DFT results

1. otherwise clean (001) surface of GaAs in the β2(2×4) structure, reaction Al(CH3)2* → AlCH3* + CH3* (decomposition of an adsorbed fragment; the group's CH3 moves to a surface Ga atom that is two bonds from its site, and its Al atom bonds to a surface As atom that is bonded to its site) at a threefold atom at the trench's edge and the dimer atom that it bears (Ga-CH3 and As-Al(CH3)2), 2.55 nm² surface cell: r²SCAN+rVV10 (remark: the surface rearranged as it relaxed) d(C–Ga) at the TS (bond formed) 2.06 Å, d(Al–As) at the TS (bond formed) 2.35 Å, R(Al-C) in the transition-state geometry, bond broken 2.44 Å, lower bound on ν_imag at the transition state 130 cm^-1